Calculations on decomposition of adsorbed CH3C(CH)CH2 to adsorbed CH3CCH and adsorbed CH2 on the Cu(111) surface with harmonic transition-state theory on r2SCAN+rVV10//rev-vdW-DF2 (remark: the same calculation in rev-vdW-DF2 missed its lab check on barriers) yield a lg(k_fwd/s⁻¹) at 200 °C of -2.4, a lg(k_fwd/s⁻¹) at 300 °C of 0.3, a lg(k_fwd/s⁻¹) at 400 °C of 2.3 and a log10(k_rev/s⁻¹) at 300 °C, per site at unit coverages of 6.7.

Calculations on the reaction SiH2(g) + H* → SiH3* (insertion in a surface bond) at a surface Si atom that is rebonded to a step on hydrogen-covered silicon (001)-2×1 surface containing rebonded SB steps (4.73 nm² cell) with ωB97M-V//r2SCAN+rVV10 (remark: not checked against measurements; a structure isn't fully relaxed) yield a reaction energy relative to the separated reactants of -2.67 eV.

Calculations on NMe3 adsorbed on Ir(111), with a quarter layer of O in fcc hollows (2×2) (coverage 0.98 per nm², intact) with r2SCAN+rVV10 yield a net Bader charge of the adsorbate of 0.25 e and an adsorbate-induced work-function shift, Δφ of -1.25 eV.

Calculations on the reaction Al(N(CH3)2)* → Al* + N(CH3)2* on Al/Ni-terminated NiAl(110) precovered with 6.4 O per nm² (0.94 nm² cell) with harmonic transition-state theory on r2SCAN+rVV10//rev-vdW-DF2 (remark: the same calculation in rev-vdW-DF2 missed its lab check on clean surfaces' barriers; the surface itself rearranges; the search may have missed a lower arrangement of the layer) yield a lg(k_fwd/s⁻¹) at 200 °C of -7.4, a lg(k_fwd/s⁻¹) at 300 °C of -4.0, a lg(k_fwd/s⁻¹) at 400 °C of -1.6 and a log10(k_rev/s⁻¹) at 300 °C, per site at unit coverages of 5.6.

Calculations on the initial uptake of dicarbonyl(methylcyclopentadienyl)(nitrosyl)molybdenum with no inhibitor on bare Mo(110) versus hydroxylated monoclinic ZrO2(-111), with 4.5 bridging OH per nm² (precursor at 10 Pa) with transition-state theory on r2SCAN+rVV10 (no better than guessing on published processes) (remark: this method missed its lab check on sticking probabilities; first steps on ideal surfaces, not a film's selectivity; this approach missed its lab check on selectivity; uptake on Mo(110) may be too high) yield a base-10 logarithm of the uptake rate on Mo(110) relative to ZrO2 at 150 °C of 5.4, a base-10 logarithm of the uptake rate on Mo(110) relative to ZrO2 at 250 °C of 5.4 and a base-10 logarithm of the uptake rate on Mo(110) relative to ZrO2 at 350 °C of 5.5.

Calculations on interstitial Cu in amorphous InGaZnO4 (charge +2, mean over cells' lowest sites) with r2SCAN (remark: this method missed its lab check; a learned potential made the glass) yield a shortest Cu–X distance (X = any atom) of 1.89 Å.

With PBE0-D3(BJ)//ωB97X-D3(BJ), we obtain for the gas-phase reaction e + ZnF(NH2) → Zn(NH2) + F⁺ + 2e (remark: not checked against measurements) a 0 K thermochemical threshold energy of 22.66 eV.

Calculations on F_S in 2H-tungsten disulfide (#194) (with the pure elements as reservoirs) with HSE06 (remark: not checked against measurements) yield a formation energy (EF = Eg/2) of 0.06 eV, an equilibrium charge state for a mid-gap Fermi level of 0.00 e, an E_f(q = +1, EF = E_VBM) of -0.55 eV, an E_f(q = 0, EF = E_VBM) of 0.06 eV and an E_f(q = -1, EF = E_VBM) of 1.41 eV.

With HSE06, we obtain for interstitial H in zinc-blende GaAs (F-43m) (in the lowest form on its migration path) (remark: the same calculation in r2SCAN missed its lab check) a minimum principal component of the elastic dipole tensor, charge state +1, Fermi level at the valence band maximum (positive for expansion) of 4.6 eV, a median eigenvalue of Pij for q = +1 and EF = Ev (positive = lattice expansion) of 4.6 eV and an elastic dipole tensor, max. principal value (q = +1, EF at VBM, > 0 for expansion) of 8.5 eV.

With ωB97M-V/SMD//B3LYP-D4 with no outer waters, we obtain for the water-solvated [Cu(HSO4)(H2O)3] complex (distorted seesaw, singlet, ligand bound by 1 sulfuryl O, protonated at sulfuryl O; ligand, in any protonation state: sulfate) a Cu IAO atomic charge of 0.74 e, an intrinsic atomic orbital charge on the hydrogen sulfate ligand of -0.98 e, an average intrinsic atomic orbital (IAO) charge per coordinated water molecule of 0.08 e and an IAO partial charge of the most positively charged hydrogen atom of 0.439 e.

Calculations on a stack of α-In2Se3-type Ga2Se3 (fourfold side down), α-In2Se3-type Ga2Se3 (fourfold side down) and α-In2Se3-type Ga2Se3 (fourfold side up) (bottom to top) in AbBcA BcCaB CbAaC stacking (sites lettered from the bottom, anions in capitals) with optB86b-vdW (remark: not checked against measurements; rough, as the gap is nearly or fully closed) yield a VB edge position relative to E_vac on the upper side of -4.949 eV and a CB edge position vs. top vacuum level of -4.890 eV.

Calculations on an O atom (in C2H5O; bonded to C, and to W of the surface) of reacted Si(OEt)4 (split into C6H15O3Si (on W) and C2H5O (on W)) on pristine tungsten (110) substrate (coverage 0.88 per nm²) with PBEsol ΔSCF on r2SCAN+rVV10 geometries (remark: not checked against measurements; other products may be lower) yield a core-level O 1s binding-energy shift (relative to O bonded to C and Si in gaseous Si(OEt)4, after adding the adsorbate-free surface's work function) of -1.50 eV.

With ωB97M-V/SMD//B3LYP-D4, we obtain for aqueous-phase scission of the yttrium–oxygen bond in YF2(H2O)-OY(OH)2(H2O) (a molecular model for Y2O3) by the HF2⁻ ion (3 further explicit waters, etchant at 1 mol/L, a path on which the metal first binds the new group) (remark: this method missed its lab check; includes the metal's uptake of water; the metal may hold too few waters; forms with a further bridge, which can be much lower, were left out) a free energy of the pre-reaction complex with respect to the isolated reactants at 25 °C of -92.3 kJ mol⁻¹, a ΔG‡(TS1) vs. separated reactants (Y–F formation, 25 °C) of -69.3 kJ mol⁻¹, a G_rel of the 1st intermediate (intact bond, new metal-bound group other than H2O, T = 25 °C, referenced to separated reactants) of -131.7 kJ mol⁻¹, a ΔG‡(TS2) with respect to the separated reactants for Y–F bond formation at 25 °C of -96.4 kJ mol⁻¹, a Gibbs free energy of the second intermediate (bond intact, new non-water ligand on the metal) relative to the separated reactants at 25 °C of -144.3 kJ mol⁻¹ and a G(product complex) − G(separated reactants) at 25 °C of -104.1 kJ mol⁻¹.

With binary-encounter-Bethe (BEB) theory on Hartree-Fock orbitals with an ωB97M-V threshold, we obtain for gaseous AlMe(NH2) (name: amido(methyl)aluminium) (remark: not checked against measurements) a total electron ionization cross section at 8 eV of 0.202 Å², a total electron ionization cross section at 10 eV of 0.663 Å², a total electron ionization cross section at 12 eV of 1.21 Å², a total electron ionization cross section at 15 eV of 2.28 Å², a total electron ionization cross section at 20 eV of 4.35 Å² and a total electron ionization cross section at 30 eV of 6.99 Å².

Calculations on a surface O atom (bonded to 3 Hf, and to Al of the adsorbate; 1.1 Å below the adsorbate-free surface's top heavy atom) beside intact adsorbed AlCl3 on OH-terminated m-HfO2(-111) (terminal OH: 2.3 nm⁻², bridging OH: 2.3 nm⁻²) (coverage 0.76 per nm²) with r2SCAN ΔSCF on r2SCAN+rVV10 geometries (remark: its lab check passed, but had no case like this) yield an O 1s binding energy (referenced to the vacuum level of the adsorbate-free surface, calibrated to one measured line) of 535.32 eV, an oxygen 1s core-electron binding energy shift (ΔCEBE) from the same level in the substrate of 0.12 eV, an initial-state contribution to the O 1s core-level shift relative to the substrate peak of -0.12 eV and an O 1s core-level shift from the substrate line (final-state part only) of 0.24 eV.

Calculations on the gas-phase dissociative ionization e⁻ + PH2(OiPr) → PH2⁺ + OiPr + 2 e⁻ with r2SCAN-D4//ωB97X-D3(BJ) (remark: not checked against measurements) yield a 0 K thermochemical threshold energy of 13.27 eV.

Calculations on an extra Pd atom in amorphous Ru50Ta50 (relaxed from the largest voids, mean over sites) with RPBE on r2SCAN geometries (remark: the same calculation in r2SCAN missed its lab check; a learned potential made the glass; other atoms move most in some hops; single hops understate the barrier to diffusion) yield a minimum single-hop barrier of 0.92 eV.

Calculations on In-doped anatase TiO2 with 2 In substituting for Ti and 1 oxygen vacancy per 16 formula units (lowest arrangement found, stress-free, space group Pm, the ideal anatase cell's axes a ≤ b) with PBEsol (remark: not checked against measurements; includes local shifts around the defects) yield an average polar displacement of Ti along a of 0.000 Å, a b component of the average Ti polar displacement of 0.015 Å, a mean Ti polar displacement along the c axis of 0.025 Å and an ionic polarization calculated from formal charges of 4.5 μC/cm2.

With scalar-relativistic r2SCAN, we obtain for a neutral Se atom interacting with a neutral Sr atom in vacuum (lowest electronic state found) a HOMO energy at 0.3 Å of -4.91 eV, a HOMO energy at 0.35 Å of -3.92 eV, a HOMO energy at 0.4 Å of -3.66 eV, a HOMO energy at 0.45 Å of -4.48 eV, a HOMO energy at 0.5 Å of -5.10 eV and a HOMO energy at 0.6 Å of -4.27 eV.

With ωB97X-D3(BJ), we obtain for the transition state of the gas-phase reaction Al(CH3CH(CH3)O)(CH3)2 + SiH(NH2)3 → AlH(CH3)2 + Si(NH2)3(OCH(CH3)2) (singlet path; second reactant: a molecular model of a hydride on nitride; surface modeled: silicon nitride) an absolute frequency of the imaginary mode of 146 cm^-1, a bond length d_Al–Si of the additional bond between the two reacting species of 2.82 Å, a Mayer bond order for the additional inter-reactant Al-Si bond of 0.15 and a Hirshfeld partial charge summed over the first reactant's atoms of 0.02 e.

With ωB97X-D3(BJ), we obtain for gaseous Hf(NEt2)4⁺ (doublet, cation of: tetrakis(diethylamido)hafnium) a length of the shortest bond between central Hf and ligand N of 2.007 Å, a maximum centre-to-ligand Hf–N distance of 2.281 Å, a minimum N-Hf-N angle of 101 deg and a max. bond angle N-Hf-N of 116 deg.

With HISS, we obtain for a single N-for-O substitution in a low-density model of amorphous InGaZnO4 at 5.24 g/cm³ (at an O site originally bonded to Ga at 1.82 Å, In at 2.15 Å, In at 2.19 Å) (remark: a learned potential made the glass; not checked against measurements, and a related check on crystals missed; a single hole may be bound too weakly; one site in one model) an effective U of the defect of 1.46 eV.

With harmonic transition-state theory on RPBE//rev-vdW-DF2, we obtain for the cyclo[C(CH2CH3)(SiI2)CHCHCHCH](ad) → C2H5C5H4(ad) + SiI2(ad) step on the mixed Ru/Si termination of CsCl-type RuSi(110) a lg(k_fwd/s⁻¹) at 200 °C of -0.1, a lg(k_fwd/s⁻¹) at 300 °C of 2.1, a lg(k_fwd/s⁻¹) at 400 °C of 3.7 and a log10(k_rev/s⁻¹) at 300 °C, per site at unit coverages of 9.2.

With transition-state theory on optB88-vdW//r2SCAN+rVV10, we obtain for the reaction HfCl4 → HfCl3* + Cl* at a full inhibitor layer of aniline (bound by aniline → C6H6N* + ½ H2; 1.9 per nm²) on bare Ru(0001) (1.57 nm² cell, gas at 10 Pa) (remark: not checked against measurements; with estimated vibrations) an Arrhenius Ea of the reaction from the adsorbed state at 250 °C of 0.06 eV, a lg(k/s⁻¹) for the reaction starting from the adsorbed state, 250 °C of 12.5, a log10(k_rev/s⁻¹) at 250 °C of 10.6 and a base-10 logarithm of the per-site forward rate in s⁻¹ at 250 °C, assuming no reverse reaction of 4.1.

With DLPNO-CCSD(T)/CBS//B3LYP-D4 plus ωB97M-V/SMD solvation, we obtain for the aqueous reaction HF + Si(NH2)2(OSiH3)(NHSiH3) → SiH3(NH2) + SiF(NH2)2(OSiH3) (undissociated molecules at 1 mol/L in pure water, no explicit solvent) (remark: checked against only a few measurements; the continuum hydrates HF too weakly) a reaction free energy at 25 °C of -79.5 kJ mol⁻¹.

With r2SCAN+rVV10, we obtain for dangling bond on a silicon atom with two nitrogen and one oxygen nearest neighbors, in the vicinity of the Si4O5N2/Si(001) interface (4.1 Å into the amorphous Si4O5N2 from interface 1, total charge 0, reaction: Si-Cl + H2O → Si-OH + HCl) (remark: one path at one site in one model; an end point may not be fully relaxed; the path dips below its start; not checked against measurements) an Ea,fwd of 0.72 eV and an energy of reaction (final minus initial state) of -0.07 eV.

With PBE0-D3(BJ)//ωB97X-D3(BJ), we obtain for the gas-phase ion-pair formation e⁻ + FeCp(NH2) → FeCp⁺ + NH2⁻ + e⁻ (remark: not checked against measurements) a 0 K thermochemical threshold energy of 9.61 eV.

Calculations on an isolated 1.19 nm thick (111) slab of Ag (silver) (#225) (5 atomic layers) with PBEsol on rescaled r2SCAN geometries yield a density of states at the Fermi level of 0.277 states/(eV atom).

With harmonic transition-state theory on rev-vdW-DF2, we obtain for MoF(ad) + H(ad) → Mo(ad) + HF(ad) on Mo(321) (remark: this method missed its lab check on barriers) a log10 k_fwd (s⁻¹ per site, unit coverages) at 200 °C of -9.8, a log10 k_fwd (s⁻¹ per site, unit coverages) at 300 °C of -5.8, a log10 k_fwd (s⁻¹ per site, unit coverages) at 400 °C of -2.9 and a log10(k_rev/s⁻¹) at 300 °C, per site at unit coverages of 11.1.

Calculations on the aqueous cleavage of the Si-O bond of Si(OH)2-O in the ring Si(OH)2O(SiH2O)4 (a cluster model of SiO2) by water (3 further explicit waters, in pure water, associative path) with LC-ωPBE-D3(BJ)/SMD//B3LYP-D4 (remark: this method missed its lab check; in ωB97M-V/SMD it lies below a neighboring minimum, so is no barrier from that side) yield a ΔG(TS2, 2 H transfers) vs. separated reactants at 25 °C of 72.3 kJ mol⁻¹, a G(TS3, H transfer) − G(isolated reactants) at 25 °C of 70.7 kJ mol⁻¹ and a ΔG_TS4 relative to the sum of the isolated reactants (Si-O scission, T = 25 °C) of 71.4 kJ mol⁻¹.

With r2SCAN+rVV10//rev-vdW-DF2, we obtain for atomic Si adsorbed on Si/Ti-terminated Ti5Si3(0001) (remark: the same calculation in rev-vdW-DF2 missed its lab check; run without spin, with rev-vdW-DF2's change with spin added; the program warned about an electronic state) a ΔEf [SiH4(g)/H2(g) reference] of -0.38 eV.

Calculations on interstitial O in amorphous In-Ga-Zn oxide (In:Ga:Zn = 1:2:1) (at a site where it rests at charge 0 as a peroxide ion, with O bonded to In at 2.11 Å, Zn at 2.11 Å, and O bonded to Ga at 1.85 Å, In at 2.32 Å, Fermi level at the conduction band minimum, against ½O2) with DD-PBE0 (remark: a learned potential made the glass; not checked against measurements, and a related check on crystals missed; one site in one model) yield an E^f (q = 0) of 1.22 eV and an E^f (q = -2) of -2.41 eV.